Relaxed structures from a DFT study of the In vacancy at the In core of the perfect 60° dislocation in InP (F-43m)

They can include metastable forms and reference structures, such as a clean host or a free molecule. Learned potentials proposed many of the starting structures, and made any amorphous part.

The defect in the dipole's cell (In287P288, charge +1), relaxed in r2SCAN:
575
Lattice="19.6787 -20.5315 -0.9592 23.5939 20.5315 0.4259 0 0 16.707" pbc="T T T"
P 25.817 -0.433 -0.311
In 28.165 0.518 -0.296
P 23.954 -3.825 -0.059
In 19.055 -2.973 -0.067
In 26.365 -2.948 -0.052
P 16.708 -3.881 0.035
P 21.725 -7.243 0.124
P 29.09 -7.166 0.137
In 24.131 -6.385 0.092
P 31.567 -3.554 0.085
P 21.511 -17.53 0.208
In 23.968 -16.651 0.202
P 24.136 -14.083 0.222
In 26.581 -13.246 0.232
P 26.644 -10.658 0.193
In 21.783 -9.804 0.199
In 29.075 -9.781 0.223
In 16.903 -6.426 0.204
In 31.512 -6.206 0.196
P 11.436 -0.644 0.224
In 16.797 -16.679 0.27
P 16.946 -14.126 0.335
In 19.343 -13.235 0.261
P 19.383 -10.678 0.26
In 14.604 -9.877 0.392
P 14.548 -7.341 0.403
In 34.159 -2.932 0.405
P 12.223 -10.757 0.531
In 12.061 -3.097 0.451
In 9.823 -6.629 0.641
P 42.135 -0.464 0.584
P 34.931 -0.423 0.641
In 37.456 0.444 0.601
P 7.41 -7.342 0.764
P 9.804 -4.137 0.803
P 37.981 2.961 0.771
In 5.351 -2.937 0.93
In 33.303 3.935 0.874
In 35.806 7.248 0.882
P 33.392 6.468 0.995
P 6.049 -0.452 1.132
In 8.578 0.391 1.149
In 1.321 0.467 1.1
P 31.068 2.747 1.088
In 31.013 10.67 1.107
P 9.216 2.903 1.191
In 28.67 7.328 1.191
P 28.621 9.857 1.213
In 11.796 3.626 1.298
P 11.772 6.268 1.264
P 26.309 6.425 1.309
In 14.189 7.222 1.327
P 14.207 9.836 1.26
P 21.485 9.815 1.343
In 16.646 10.678 1.327
In 23.884 10.692 1.309
P 23.95 13.25 1.344
P 16.726 13.262 1.326
In 26.345 14.143 1.296
In 26.457 3.878 1.364
P 19.116 6.395 1.387
In 21.522 7.254 1.373
In 19.173 14.094 1.366
P 19.4 16.659 1.433
P 26.542 16.696 1.39
In 21.859 17.546 1.435
P 14.934 -0.545 1.505
P 16.861 2.963 1.455
P 24.11 2.965 1.478
In 19.272 3.831 1.481
In 17.28 0.416 1.644
P 22.175 -0.452 1.731
P 29.701 -0.078 1.719
In 24.546 0.435 1.728
P 20.289 -3.84 2.04
In 22.674 -2.977 2.001
P 27.753 -3.68 2.063
In 15.506 -3.01 2.11
In 30.196 -2.661 2.092
P 25.412 -7.191 2.19
In 20.493 -6.392 2.203
In 27.838 -6.29 2.205
P 17.927 -17.569 2.346
In 20.349 -16.651 2.3
P 20.525 -14.091 2.342
In 22.943 -13.212 2.309
P 30.276 -10.711 2.32
P 23.006 -10.642 2.287
In 18.187 -9.819 2.349
In 25.43 -9.777 2.272
P 18.113 -7.27 2.292
P 32.729 -7.15 2.303
In 15.797 -13.238 2.43
P 15.805 -10.701 2.467
In 13.36 -6.497 2.502
In 35.201 -6.386 2.451
P 13.228 -3.973 2.508
P 35.382 -3.803 2.499
In 11.04 -9.931 2.634
In 37.899 -2.995 2.562
P 11.013 -7.419 2.708
P 38.529 -0.479 2.696
In 40.997 0.435 2.671
In 34.378 0.782 2.761
In 6.283 -6.45 2.87
In 8.771 -3.176 2.918
In 36.926 3.933 2.865
P 6.373 -3.913 2.995
P 34.482 3.243 3.004
P 36.996 6.452 2.96
In 29.974 3.895 3.083
In 32.233 7.333 3.092
P 2.45 -0.43 3.184
In 4.92 0.464 3.215
P 5.475 2.995 3.246
P 29.878 6.439 3.229
P 32.214 9.852 3.171
P 9.53 -0.734 3.273
In 7.984 3.8 3.276
P 8.103 6.386 3.282
In 10.566 7.2 3.338
In 27.447 10.714 3.31
In 13.004 10.757 3.333
P 13.14 2.849 3.404
P 15.451 6.378 3.43
In 25.114 7.279 3.398
P 17.861 9.815 3.42
P 25.066 9.83 3.39
In 20.283 10.667 3.432
P 27.481 13.254 3.371
In 22.78 14.112 3.44
In 13.562 0.271 3.467
P 27.643 3.028 3.465
In 15.558 3.793 3.51
P 22.734 6.4 3.465
In 17.877 7.24 3.466
P 20.364 13.233 3.451
P 23.008 16.67 3.515
In 25.429 17.587 3.49
P 20.519 2.972 3.588
In 22.902 3.846 3.551
In 28.192 0.531 3.68
P 18.551 -0.45 3.773
P 25.842 -0.43 3.824
In 20.928 0.432 3.785
P 23.956 -3.821 4.112
In 19.062 -2.968 4.11
In 26.369 -2.947 4.115
P 16.719 -3.875 4.216
P 21.725 -7.24 4.296
P 29.095 -7.162 4.31
In 24.132 -6.383 4.264
P 31.572 -3.538 4.254
P 21.509 -17.53 4.381
In 16.792 -16.679 4.439
In 23.965 -16.647 4.371
P 24.135 -14.081 4.396
In 19.341 -13.234 4.434
In 26.581 -13.243 4.401
P 19.382 -10.676 4.433
P 26.645 -10.655 4.366
In 21.782 -9.802 4.372
In 29.078 -9.78 4.391
In 16.912 -6.416 4.381
In 31.517 -6.197 4.361
P 11.42 -0.642 4.417
P 16.944 -14.126 4.506
In 14.624 -9.856 4.568
P 14.558 -7.326 4.573
In 12.065 -3.095 4.615
In 34.166 -2.909 4.575
P 12.243 -10.714 4.709
P 42.126 -0.465 4.749
In 9.823 -6.628 4.813
In 37.452 0.442 4.807
P 7.411 -7.347 4.935
P 34.916 -0.405 4.877
P 37.975 2.961 4.939
P 9.806 -4.135 4.973
In 5.353 -2.938 5.101
In 35.849 7.302 5.072
In 33.403 4.074 5.183
P 33.433 6.576 5.178
P 6.042 -0.45 5.312
In 8.572 0.387 5.333
In 1.306 0.469 5.268
P 31.067 3.176 5.27
In 28.678 7.302 5.32
In 31.014 10.664 5.274
P 9.211 2.9 5.372
P 11.772 6.263 5.439
P 14.206 9.834 5.435
P 28.626 9.837 5.371
In 11.792 3.618 5.464
In 26.453 3.884 5.541
P 26.311 6.426 5.484
In 14.188 7.219 5.501
P 21.485 9.815 5.52
In 16.644 10.677 5.502
In 23.884 10.691 5.484
P 23.95 13.249 5.521
P 16.724 13.261 5.501
In 19.171 14.093 5.54
In 26.345 14.144 5.471
P 16.858 2.961 5.63
P 19.115 6.393 5.563
In 21.521 7.253 5.55
P 19.396 16.657 5.604
P 26.543 16.696 5.566
In 21.854 17.545 5.608
P 14.923 -0.548 5.677
P 24.111 2.967 5.652
In 19.269 3.83 5.656
In 17.27 0.413 5.816
P 22.191 -0.45 5.898
P 29.315 -0.415 5.895
In 24.566 0.44 5.873
P 20.293 -3.838 6.218
P 27.689 -3.79 6.242
In 22.679 -2.976 6.177
In 15.51 -3.003 6.287
In 30.13 -2.872 6.296
In 31.386 0.881 6.275
In 25.413 -9.807 6.448
P 25.378 -7.233 6.366
In 20.498 -6.39 6.379
In 27.8 -6.364 6.385
P 17.923 -17.567 6.518
In 20.345 -16.655 6.473
P 20.519 -14.097 6.517
In 22.936 -13.224 6.485
P 22.991 -10.658 6.463
P 30.275 -10.71 6.493
In 18.194 -9.815 6.527
P 18.117 -7.265 6.47
P 32.727 -7.147 6.475
In 15.808 -13.236 6.609
P 15.815 -10.699 6.642
In 35.199 -6.381 6.625
In 13.366 -6.499 6.673
P 13.235 -3.979 6.672
P 35.383 -3.799 6.668
In 37.901 -3.001 6.738
In 11.048 -9.916 6.814
In 41.011 0.435 6.845
P 11.017 -7.407 6.884
P 38.553 -0.491 6.87
In 6.285 -6.455 7.041
In 8.775 -3.183 7.089
In 34.009 0.702 7.051
In 36.95 3.929 7.055
P 37.014 6.452 7.141
P 6.376 -3.916 7.167
P 34.562 3.169 7.209
In 32.252 7.374 7.287
P 2.429 -0.429 7.355
In 4.887 0.473 7.374
P 5.468 2.999 7.419
In 7.976 3.81 7.445
In 29.902 4.056 7.362
P 29.863 6.56 7.43
P 32.218 9.885 7.353
P 9.551 -0.742 7.47
P 8.1 6.392 7.456
In 10.564 7.201 7.509
In 27.452 10.704 7.472
In 13.002 10.759 7.506
P 27.484 13.247 7.541
P 13.139 2.852 7.581
P 27.638 3.01 7.64
P 15.451 6.377 7.606
P 22.736 6.397 7.641
In 17.877 7.239 7.642
In 25.117 7.281 7.575
P 17.861 9.814 7.596
P 25.068 9.831 7.565
In 20.282 10.667 7.609
P 20.361 13.234 7.626
In 22.777 14.111 7.615
In 13.583 0.284 7.653
In 15.562 3.794 7.686
In 22.901 3.843 7.728
P 23.001 16.67 7.689
In 25.42 17.585 7.661
P 20.519 2.97 7.762
P 18.555 -0.451 7.942
In 28.072 0.497 7.946
P 25.756 -0.469 8.017
In 20.936 0.43 7.954
P 23.939 -3.842 8.292
In 19.063 -2.968 8.287
In 26.352 -2.984 8.295
In 24.121 -6.401 8.443
P 16.715 -3.869 8.397
P 31.577 -3.563 8.446
In 23.962 -16.65 8.549
P 26.641 -10.664 8.544
P 21.715 -7.25 8.475
P 29.091 -7.182 8.49
In 31.517 -6.218 8.545
P 21.507 -17.53 8.557
In 16.807 -16.679 8.623
P 24.132 -14.084 8.573
In 19.344 -13.236 8.613
In 26.577 -13.249 8.581
P 19.38 -10.68 8.611
In 21.779 -9.81 8.551
In 29.076 -9.793 8.57
In 16.914 -6.412 8.559
P 11.445 -0.673 8.585
P 16.95 -14.126 8.688
In 14.629 -9.863 8.743
P 14.564 -7.334 8.743
In 12.076 -3.127 8.779
In 34.197 -2.897 8.759
P 12.247 -10.714 8.885
P 42.134 -0.464 8.928
In 9.825 -6.636 8.992
P 35.014 -0.425 9.047
In 37.474 0.438 8.972
P 7.409 -7.339 9.115
P 9.808 -4.143 9.146
P 38.003 2.957 9.124
In 35.855 7.301 9.245
In 5.339 -2.943 9.262
In 33.437 4.07 9.314
P 31.081 3.192 9.441
P 33.438 6.575 9.359
P 5.998 -0.445 9.473
In 8.492 0.405 9.467
In 1.313 0.468 9.452
P 9.196 2.897 9.543
In 28.654 7.35 9.534
In 31.013 10.675 9.459
In 11.78 3.619 9.63
P 11.768 6.262 9.614
P 14.204 9.834 9.61
P 28.616 9.874 9.562
In 26.345 14.135 9.643
In 26.447 3.876 9.723
P 19.117 6.393 9.74
P 26.307 6.421 9.662
In 14.186 7.22 9.675
In 21.524 7.252 9.726
P 21.486 9.814 9.696
In 16.643 10.677 9.677
In 23.885 10.691 9.66
P 23.947 13.249 9.696
P 16.724 13.261 9.675
In 19.171 14.093 9.718
P 26.533 16.69 9.737
P 16.861 2.962 9.807
P 24.104 2.961 9.831
In 19.275 3.829 9.834
P 19.398 16.657 9.782
In 21.856 17.546 9.787
P 14.927 -0.537 9.87
In 17.29 0.413 9.992
P 22.165 -0.461 10.084
P 29.316 -0.414 10.081
In 24.53 0.43 10.074
P 20.288 -3.846 10.395
P 27.681 -3.798 10.422
In 22.672 -2.985 10.356
In 31.421 0.86 10.367
P 25.376 -7.239 10.544
In 15.517 -2.997 10.475
In 30.12 -2.884 10.47
P 22.99 -10.661 10.642
In 25.412 -9.812 10.626
P 18.113 -7.272 10.646
In 20.494 -6.397 10.559
In 27.798 -6.373 10.561
P 17.936 -17.569 10.701
In 20.352 -16.655 10.655
P 20.521 -14.097 10.697
In 22.936 -13.226 10.664
P 30.274 -10.716 10.673
In 18.191 -9.82 10.704
P 32.728 -7.158 10.657
In 15.805 -13.238 10.787
P 15.811 -10.7 10.823
In 13.375 -6.527 10.847
In 35.201 -6.391 10.803
P 13.248 -4.003 10.838
P 35.393 -3.815 10.85
In 37.906 -2.995 10.917
In 11.047 -9.923 10.991
P 38.577 -0.49 11.044
In 41.021 0.434 11.027
P 11.017 -7.413 11.062
In 6.272 -6.467 11.221
In 34.045 0.673 11.169
In 36.942 3.919 11.225
P 6.335 -3.926 11.34
In 8.735 -3.24 11.253
P 37.013 6.445 11.316
P 34.554 3.156 11.367
P 2.44 -0.428 11.541
In 32.253 7.368 11.466
P 32.217 9.881 11.532
P 9.432 -0.759 11.588
In 4.902 0.475 11.57
P 5.467 3.001 11.599
In 7.976 3.804 11.627
In 29.91 4.046 11.554
P 8.098 6.386 11.635
P 29.863 6.555 11.607
In 10.561 7.198 11.687
P 25.063 9.827 11.744
In 27.444 10.705 11.671
In 13.002 10.752 11.685
P 27.471 13.246 11.726
P 13.136 2.908 11.773
P 27.64 3.009 11.816
P 15.454 6.392 11.784
P 22.734 6.396 11.819
In 17.883 7.246 11.818
In 25.114 7.278 11.755
P 17.862 9.82 11.772
In 20.285 10.67 11.785
P 20.363 13.236 11.804
In 22.78 14.115 11.793
In 25.428 17.585 11.842
In 13.687 0.403 11.868
P 20.521 2.97 11.943
In 15.584 3.817 11.867
In 22.904 3.841 11.911
P 23.006 16.673 11.869
P 18.555 -0.452 12.127
In 20.936 0.43 12.145
In 28.081 0.501 12.144
P 25.761 -0.467 12.198
P 11.461 -0.838 12.28
P 23.937 -3.843 12.47
In 19.069 -2.97 12.467
In 26.349 -2.983 12.477
In 24.12 -6.402 12.621
P 16.724 -3.878 12.571
P 31.576 -3.564 12.617
P 21.509 -17.531 12.74
In 23.964 -16.65 12.733
P 26.641 -10.665 12.722
In 21.778 -9.812 12.729
In 29.075 -9.793 12.749
P 21.714 -7.252 12.654
P 29.09 -7.182 12.667
In 16.914 -6.423 12.737
In 31.517 -6.218 12.722
In 16.804 -16.68 12.797
P 24.133 -14.085 12.753
In 19.341 -13.238 12.791
In 26.578 -13.249 12.76
P 19.378 -10.681 12.79
P 16.947 -14.127 12.866
In 14.626 -9.86 12.925
P 14.56 -7.329 12.935
In 34.199 -2.9 12.928
In 12.043 -3.244 12.952
P 12.246 -10.718 13.063
P 42.133 -0.463 13.116
In 37.477 0.434 13.132
In 9.814 -6.657 13.171
P 35.022 -0.434 13.199
P 7.398 -7.352 13.294
P 9.756 -4.161 13.328
P 38.001 2.954 13.297
In 35.85 7.297 13.416
In 5.357 -2.938 13.458
In 33.427 4.056 13.469
P 33.437 6.564 13.535
In 1.313 0.468 13.636
P 31.066 3.211 13.642
In 31.008 10.66 13.639
P 6.058 -0.442 13.652
In 8.574 0.4 13.712
P 9.217 2.905 13.719
In 28.665 7.313 13.728
P 28.617 9.845 13.747
In 11.796 3.656 13.849
P 11.769 6.283 13.798
P 26.305 6.42 13.84
P 14.206 9.838 13.791
In 23.884 10.693 13.839
In 26.345 14.146 13.828
In 26.463 3.879 13.909
P 19.116 6.394 13.917
In 14.193 7.226 13.86
In 21.523 7.253 13.905
P 21.485 9.816 13.873
In 16.646 10.679 13.857
P 16.725 13.262 13.856
P 23.949 13.252 13.874
In 19.172 14.095 13.896
P 26.544 16.7 13.921
P 14.911 -0.539 14.037
P 16.861 2.963 13.986
P 24.117 2.964 14.01
In 19.275 3.83 14.012
P 19.399 16.659 13.963
In 21.857 17.547 13.966
In 17.277 0.414 14.167
P 22.189 -0.451 14.269
P 29.299 -0.408 14.28
In 24.563 0.438 14.27
In 22.678 -2.978 14.536
P 20.293 -3.842 14.576
P 27.684 -3.791 14.6
In 15.503 -3.017 14.63
In 30.122 -2.868 14.636
In 31.394 0.874 14.556
P 25.377 -7.236 14.721
In 20.496 -6.394 14.737
In 27.797 -6.364 14.735
In 20.347 -16.655 14.834
In 22.936 -13.225 14.842
P 22.992 -10.66 14.819
In 25.413 -9.808 14.803
P 18.116 -7.272 14.826
P 32.727 -7.148 14.838
P 17.926 -17.568 14.881
P 20.52 -14.098 14.874
P 30.274 -10.706 14.855
In 18.19 -9.821 14.883
In 15.8 -13.238 14.965
P 15.809 -10.702 15.003
In 13.364 -6.503 15.036
In 35.201 -6.385 14.982
P 13.223 -3.972 15.044
P 35.386 -3.804 15.034
In 37.902 -3 15.096
In 11.045 -9.927 15.168
P 11.015 -7.415 15.242
P 38.551 -0.489 15.227
In 41.01 0.435 15.211
In 34.014 0.681 15.278
In 6.281 -6.454 15.402
In 36.942 3.923 15.393
P 6.367 -3.914 15.528
In 8.765 -3.187 15.459
P 34.56 3.142 15.52
P 37.006 6.444 15.491
In 32.245 7.354 15.643
P 2.456 -0.428 15.714
In 4.927 0.468 15.749
P 32.216 9.869 15.711
P 9.54 -0.745 15.796
P 5.476 2.999 15.776
In 7.985 3.806 15.81
In 29.97 3.983 15.849
P 8.102 6.39 15.813
P 29.871 6.508 15.806
In 27.447 10.709 15.844
P 13.145 2.857 15.943
In 10.562 7.209 15.876
In 25.114 7.28 15.934
P 25.065 9.83 15.92
In 13.003 10.759 15.865
P 27.48 13.251 15.903
In 13.595 0.287 16.034
P 27.651 3.011 15.994
In 15.566 3.799 16.045
P 15.453 6.382 15.962
P 22.734 6.396 15.995
In 17.88 7.242 15.997
P 17.862 9.817 15.951
In 20.284 10.67 15.963
P 20.363 13.236 15.982
In 22.78 14.114 15.971
P 23.008 16.672 16.046
In 25.43 17.588 16.021
P 20.52 2.97 16.119
In 22.904 3.841 16.085
P 18.545 -0.453 16.299
In 20.926 0.429 16.314
